Within DFT-r2SCAN, SrCo2Ga [P63/mmc] is found to have an average QTAIM atomic volume of Sr of 21.9 Å³, an average QTAIM atomic volume of Co of 18.9 Å³ and an average QTAIM atomic volume of Ga of 21.5 Å³.